Simulation summary

Ni (space group Fm-3m), A step (close-packed, with a square microfacet) on the (111) surface, unreconstructed, one layer high, from the vicinal (557) surface with terraces 12.0 Å wide
functional: RPBE on rescaled PBEsol geometries
remark: such dipoles came out smaller than the few measured ones
step-induced dipole moment μ per edge repeat (μ > 0 lowers the work function): 0.123 D

diamond cubic silicon (space group No. 227), substitutional Cl (Cl(Si)), charge 0, spin 1/2, about C1 symmetry, nucleus: Si with 4 Si at 2.35 to 2.36 Å, 6.82 Å from the atom with the most spin
functional: HSE06
remark: may be spin-contaminated
site spin magnetisation (Voronoi-cell integration): 0.035 electrons
l = 0 projected spin population in the atom's PAW sphere: 0.005 electrons
local p-channel spin population (PAW-sphere projection): 0.006 electrons
integrated d spin density inside the atomic PAW sphere: 0.002 electrons

non-crystalline In–Ga–Zn oxide with [In]:[Ga]:[Zn] = 1:1:2, O atom (bonded to 1 In, 1 Ga and 2 Zn; 3.08 Å from the defect) at an O vacancy holding two H (charge 0; as two H on metals; the missing O was bonded to 2 In and 2 Zn; nearest metals Zn at 1.8 Å, In at 2.2 Å, In at 2.4 Å, Zn at 2.6 Å and Ga at 3.3 Å)
functional: r2SCAN
remark: not checked against measurements; a learned potential made the glass; with the core hole its sign may differ
initial-state O 1s binding energy relative to the average for oxygen in the defect-free film: 0.55 eV
initial-state oxygen 1s core-electron binding energy minus that of the same atom without the defect: 0.25 eV

lone H ad-atom directly on InAs(110), with no layer in between
functional: transition-state theory on PBEsol with r2SCAN+rVV10's prefactor
remark: the same calculation in r2SCAN+rVV10 missed its lab check on barriers
single-path hopping rate in the most favorable direction at 25 °C: 0.44 s⁻¹
single-path hopping rate in the most favorable direction at 100 °C: 230 s⁻¹
single-path hopping rate in the most favorable direction at 250 °C: 310000 s⁻¹
single-path hopping rate in the most favorable direction at 400 °C: 1.7e+07 s⁻¹